DFT results

We ran HSE06 on melilite-type Ba2CuGe2O7 and found that its calculated band gap Eg is 3.92 eV.

When the (010) face of Ba3HfTa4O15 [No. 7] is calculated with r2SCAN+rVV10 (remark: a learned potential puts a cut that couldn't be used 0.12 J/m² lower), the electron affinity at the semilocal level is 3.20 eV and the IE (semilocal DFT) is 6.07 eV.